Simulation summary

* ReB (space group Cmcm): r²SCAN density 16.18 g/cm³, mean distance to the nearest neighbour 2.031 Å, lattice constant a 2.986 Å, lattice constant b 9.113 Å, lattice constant c 2.972 Å, mean distance from the Re site to its 7 nearest neighbours 2.338 Å